Simulation summary

compound; case; functional; local spin population from Voronoi analysis [electrons]
monoclinic HfO₂; La-W pair (La_{Hf}–W_{Hf}), charge +2, spin 1/2, about C1 symmetry, nucleus: Hf with 7 O at 2.01 to 2.56 Å, 2.56 Å from the atom with the most spin; r2SCAN on HSE06 geometries; -0.012